Simulation summary

LDA gives wurtzite GaN with Sr on 16.7% of the cation sites and Sn on 16.7% of the cation sites (stress-free, one quasi-random Ga32Sr8Sn8N48 cell, single domain) (remark: the same calculation in r2SCAN+rVV10 missed its lab check; the gap is narrow, which makes responses unsure; linear only in small strains) a piezoelectric coefficient d31 of -3.0 pm/V and a piezoelectric coefficient d15 of -5.9 pm/V.